## amorphous InGaZnO4 of low density (5.24 g/cm³), Zn atom (neighbours O at 1.97, 1.98 and 1.99 Å; nearest metal Ga at 2.89 Å; 1.79 Å from the defect) at an O vacancy holding one H (charge 0; as H on metal; the missing O was bonded to 1 Ga and 2 Zn; nearest metals Ga at 1.7 Å, Zn at 1.8 Å, Zn at 1.8 Å, In at 3.1 Å and Zn at 3.5 Å)
HSE06 on r2SCAN geometries results
remark: a learned potential made the glass; it may ionize in a larger cell; this form is never the stable one in HSE06
Ns↑ − Ns↓ in the atom's PAW sphere: 0.064 electrons
p-projected spin density integrated over the atomic PAW sphere: 0.046 electrons
d spin density integrated over the atom's PAW sphere: 0.003 electrons

## amorphous SiO2 with 4.1 OH per nm², reaction O-[C4H12NSi]* + MoCp2H2 → O-MoH(C5H5)2* + [C4H12NSi]H (MoCp2H2 = bis(cyclopentadienyl)dihydridomolybdenum) at a full inhibitor layer of bis(dimethylamino)dimethylsilane (bound by SiMe2(NMe2)2 + H* → SiC4H12N* + C2H7N; 2.1 per nm²), 1.45 nm² cell
rev-vdW-DF2//r2SCAN+rVV10 results
remark: not checked against measurements; one patch of a glass that a learned potential made; the slab has a lower form
ΔE_rxn (separated reactants → adsorbed products): 0.89 eV
net reaction energy with reactants and products at infinite separation: 1.31 eV